Computed values

TiVS2 [Pmc21], (010) slab, slab thickness = 11.6 Å by DFT-PBEsol => surface energy per unit area 1.84 J m-2
ordered Hf0.5Zr0.5O2 [I41/a], neutral native Hf interstitial (Hf(i)), periodic cell with 24 atoms by PW91 => calculated largest energy gap near the Fermi level 2.468 eV, calculated occupied-unoccupied gap 0.774 eV
YNbO4 [P21] by DFT-PBEsol => lattice parameter a 5.158 Å, lattice constant b 5.177 Å, c lattice constant 5.333 Å, density ρ 5.789 g/cm3, average nearest-neighbor distance 2.016 Å, lattice angle β of the conventional cell 98.01 degrees [measured: YNbO4 (C2/c): density = 5.52 g/cm³]
Ni2CuSn [Ama2], (100) slab, slab thickness = 8.5 Å by DFT-PBE => vacuum work function 4.61 eV
Ti3Nb3Al2C4 [P3m1] by MACE-MPA-0 (machine-learned potential) => elastic tensor component C44 119.0 GPa, Poisson's ratio from the Hill-averaged bulk and shear moduli 0.245
ordered SnS1.5Se0.5 [Cm], two-dimensional (2D) nanosheet, 1 layer thick by PBE0@PBE => calculated bandgap energy 2.53 eV
La2Sn [P63/mmc], (10-10) slab, slab thickness = 4.9 Å by DFT-PBE => vacuum work function 3.11 eV
In2GeSiO7 [Cm] by DFT-PBEsol => V/N 12.5 A^3/atom
Al3PAs2 [P3m1], neutral As vacancy (site 1 of 2), 54-atom cell by RPBE (remark: doubtful) => net magnetic moment of the simulation cell (spin only) 0.968 μB
Ga2Al2N3P [P3m1] by DFT-PBE => elastic tensor component C33 278.9 GPa, elastic tensor component C44 66.66 GPa
HfTi2N3 [I4/mmm] by PET-OMat-S (machine-learned potential) => K0 257 GPa
NbWS3Te [P3m1] by PBE+D3(BJ) (remark: doubtful) => DOS near EF (about ±0.4 eV) 0.480 states/eV per atom
Sn2SbCl [R-3m], Te substituting for Sb, 1 in 7 by DFT (LDA) => calculated occupied-unoccupied gap 0.000 eV
NiSi [Pmmn], (100) slab, slab thickness = 13.3 Å by optB88-vdW => DOS near EF (about ±0.2 eV) 0.309 states/eV per atom
WMoS2Se2 [Pm] by SevenNet-l3i5+D3(BJ) (machine-learned potential) => formation enthalpy -0.80 eV per atom
D022 ZrAl3 [I4/mmm], (100) surface, 4.0 Å film by DFT-PBE => DOS near EF (about ±0.2 eV) 1.016 states/eV per atom
alpha-NiS [P63/mmc], (10-10) slab, slab thickness = 6.0 Å by DFT-PBE => surface energy per unit area 0.34 J m-2
CaGa2 [P63/mmc], (10-10) slab, slab thickness = 3.8 Å by DFT (LDA) => DOS near EF (about ±0.2 eV) 0.618 states/eV per atom
In2GaP2As [P3m1], (11-20) slab, slab thickness = 4.1 Å by DFT-PBEsol => average nearest-neighbor distance 2.416 Å, film thickness t from the outermost nuclear positions 2.867 Å, smallest interatomic separation 2.289 Å
InAl2N2As [P3m1], (11-20) surface, 5.2 Å film by DFT-PBEsol (remark: doubtful: the gap is so narrow that the bands may be crossed or inverted) => calculated minimum direct energy gap 0.442 eV
MgGeO3 [C2/m] by rigid-ion Morse (force field) => VRH shear modulus G 66.72 GPa, modulus of elasticity (Hill average) 169.6 GPa, Poisson's ratio from the Hill-averaged bulk and shear moduli 0.271, polycrystalline longitudinal elastic wave velocity vl 6.995 km/s, transverse acoustic velocity vT in polycrystalline form 3.919 km/s, ΘD (elastic) 582.5 K [measured: MgGeO3 (ilmenite structure, R-3): longitudinal speed of sound = 7.97 km/s (polycrystal), transverse speed of sound = 4.21 km/s (polycrystal)]
SnBeS2 [Cm] by HSE06@PBE => calculated minimum direct energy gap 2.885 eV
α-SnO, two-dimensional (2D) nanosheet, N = 2 layers by PBEsol+D3(BJ) => electron affinity 3.49 eV [measured: SnO (P4/nmm): electron affinity = 3.8 eV (printed film about 4 nm thick, UPS)]
RhTaO4 [I41md], (110) slab, slab thickness = 7.1 Å by revTPSS => electron affinity 5.96 eV